Computed values

Within r2SCAN+rVV10, an unsupported 8-cation-layer ZrO2 (100) slab cleaved from the tetragonal P42/nmc phase (indexed in a 3.6 × 3.6 × 5.2 Å basis, double-sided replacement of oxygen with NH, 3 per side per 37 Å² cell) (remark: not checked against measurements; it may have no barrier to the lower form; sensitive to the arrangement of H; only metastable) is found to have a layer-averaged cation Bader charge (cation layer 7, numbered from the side with the higher vacuum level) of 2.61 e and a layer-averaged cation Bader charge (cation layer 8, numbered from the side with the higher vacuum level) of 2.53 e.
a free-standing (011) slab of polar orthorhombic (Pca21) HfO2 with 8 cation layers (polar axis: c, surface substitution: one O by 2 F, substitutions per face: 3, cell area: 37 Å²) was studied in r2SCAN+rVV10 (remark: not checked against measurements), where its average Bader charge per cation in cation layer 7 from the P+ surface equals 2.71 e and its average Bader charge per cation in cation layer 8 from the P+ surface equals 2.71 e.
an M-phase (P21/c) Hf0.5Zr0.5O2 (110) film with 8 layers of metal ions and vacuum on both sides (Hf and Zr ordered on alternate planes, bare 2×1 slab) was studied in r2SCAN+rVV10 (remark: not checked against measurements), where its layer-averaged cation Bader charge (cation layer 7, numbered from the side with the higher vacuum level) equals 2.64 e and its layer-averaged cation Bader charge (cation layer 8, numbered from the side with the higher vacuum level) equals 2.58 e.
an unsupported (0001) nanosheet of 7 cation layers taken from the wurtzite polymorph of AlN (P6_3mc) (clean surface) was studied in r2SCAN+rVV10 (remark: not checked against measurements; it may have no barrier to the lower form; only metastable), where its average Bader charge per cation in cation layer 7 from the P+ surface equals 2.42 e.